First-principles data

- c-indium oxide, Al_In-W_In pair, charge +3, C1 symmetry, atom: the defect's Al, with 5 O as neighbours: DFT-r2SCAN on-site force constant (stiffest axis, with all other atoms held) 19.9 eV/Å², on-site force constant (middle axis, with all other atoms held) 14.2 eV/Å², on-site force constant (softest axis, with all other atoms held) 10.9 eV/Å²
- NiSi(010) surface step CH₃CHNCH₃(ad) → CH₃CNCH₃(ad) + H(ad) (Ni/Si-terminated, cell edges b < a < c): harmonic transition-state theory on rev-vdW-DF2 (remark: this method missed its lab check on barriers) log10 of the forward rate constant in s⁻¹ (200 °C) 7.2, log10 of the forward rate constant in s⁻¹ (300 °C) 8.3, log10 of the forward rate constant in s⁻¹ (400 °C) 9.2, log10 of the backward rate constant in s⁻¹ (300 °C, per site at unit coverages) 6.7, log10 of the reaction probability per collision from the gas (300 °C) 0.0
- 4H-silicon carbide, Mg_Si-Ti_Si pair, 4H polytype, charge -1, spin 1/2, on the quasi-cubic site of Si and the quasi-cubic site of Si, about C1 symmetry, nucleus: C with 4 Si at 1.88 to 1.90 Å, 2.88 Å from the atom with the most spin: DFT-HSE06 isotropic ¹³C hyperfine coupling a 13.4 MHz, axial ¹³C hyperfine coupling b (A∥ = a + 2b) 6.06 MHz, net spin on the atom (in its Voronoi cell) 0.054 electrons, net s spin on the atom (in its PAW sphere) 0.003 electrons, net p spin on the atom (in its PAW sphere) 0.032 electrons
- reaction 5 Mo(N(CH3)2)4(g) + Si3H8(g) → Mo5Si3(s) + 14 HN(CH3)2(g) + 6 CH3NCH2(g): optB88-vdW//rev-vdW-DF2 (remark: this method missed its lab check, putting depositions too far uphill) electronic reaction energy -2.75 eV, reaction free energy with each gas at 1 bar (200 °C) -12.60 eV, reaction free energy with each gas at 1 bar (300 °C) -14.68 eV, reaction free energy with each gas at 1 bar (400 °C) -16.72 eV
- a-Ga-Zn-O (cation ratio Ga:Zn = 2:1), O atom (bonded to 3 Ga; 3.53 Å from the defect) at an O vacancy holding one H (charge +1; as H on metal; the missing O was bonded to 3 Ga; nearest metals Ga at 1.6 Å, Ga at 2.2 Å, Ga at 2.7 Å, Zn at 3.2 Å and Ga at 3.5 Å): LAK on r²SCAN geometries (remark: such values missed their lab check; a learned potential made the glass) quadrupole coupling C_Q of ¹⁷O 3.88 MHz
- single Zn atom on unsupported 1H-phase MoTe₂ monolayer with one Mo atom removed: HSE06+rVV10 on r²SCAN+rVV10 geometries (remark: the same calculation in r2SCAN+rVV10 missed its lab check) binding energy (at its deepest site, against the free atom, positive if bound) 2.54 eV, energy relative to the free atom (at the transition state for passing through) -0.20 eV, energy relative to an adatom on the pristine sheet (at its deepest site) -2.28 eV, energy relative to an adatom on the pristine sheet (at the transition state for passing through) 0.05 eV
- IrSi (iridium monosilicide) (space group Pnma), Pᵢ center, alternative low-energy site, P kicks out a host Si atom and occupies its site, coordinated by 6 Ir and 2 Si, 0.14 Å from the nearest ideal Si position, with host Si displaced off-lattice: DFT-r2SCAN Bader charge of P 0.10 e, Bader volume of P 12.6 Å³
- Al_Si near the SiO₂/Al₀.₂₅Ga₀.₇₅N polar-face interfaces, 5.9 Å on the a-SiO₂ side of interface 1, Al₀.₂₅Ga₀.₇₅N(0001) metal face, site bonded to 4 O atoms: DFT-HSE06 (remark: one site in one model; involves a charge at which the stack's own anions bond to each other; this method missed its lab check) transition level above valence band of Al0.25Ga0.75N (+1/0) 0.11 eV, transition level below conduction band of Al0.25Ga0.75N (+1/0) 3.61 eV, transition level above valence band of amorphous SiO2 (+1/0) 1.13 eV, transition level below conduction band of amorphous SiO2 (+1/0) 6.34 eV
- product complex of the gas-phase ligand exchange Ru(Me-amd)2(CO)2 + SiH(CH3)3 → RuH(Me-amd)(CO)2 + Si(CH3)3(N(C(CH3)(NCH3))(CH3)), singlet; Me-amd: N,N'-dimethylacetamidinate: ωB97X-D3(BJ) entropy at 298 K and 1 bar relative to the separated reactants -205.3 J/(mol K), total Hirshfeld charge on the first reactant's atoms -0.04 e
- Ge(100)-(2×1) slab fully Br-capped at the dimers, one Br per dimer atom, etch step (*Ge)2(*GeBr)GeBr + Cl(g) → (*Ge)2GeBrCl + *GeBr• (Cl• breaking the Ge-Ge dimer bond), 1.28 nm^2 surface supercell: r²SCAN+rVV10 (remark: this method missed its lab check on barriers; a barrierless path may exist; semilocal DFT tends to lower or remove radicals' barriers; without the halogen atom's spin-orbit coupling) transition-state energy (relative to the separated reactants) -1.29 eV
- ordered Hf₀.₅Zr₀.₅O₂ (space group Pc), Si_Hf-V_Hf pair, polar orthorhombic phase, Hf and Zr in alternate (001) planes, charge -4, C1 symmetry, local vibrational mode: the highest of 3, mainly a stretch of O-Si: HSE06 at r²SCAN's lattice (remark: its lab check passed, but had no case like this) harmonic wavenumber 1052 cm-1
- In vacancy near the Al₂O₃/As-terminated In₀.₅Ga₀.₅As(001) interface, 8.4 Å into In₀.₅Ga₀.₅As from interface 2, lower As-terminated (001) In₀.₅Ga₀.₅As against Al₂O₃, site bonded to 4 As: DFT-HSE06 (remark: one site in one model; the defect moves or rebonds away from this site; not converged with the cell's size; this method missed its lab check; includes rebonding) mass-weighted displacement ΔQ between the charge states (+3/+1) 33.6 amu^½ Å